Computed values

compound & space group & method & shear modulus G [GPa] & E [GPa] \\
\hline
monoclinic Zr$_4$N$_5$ & #12 & DFT-r2SCAN & 96 & 241 \\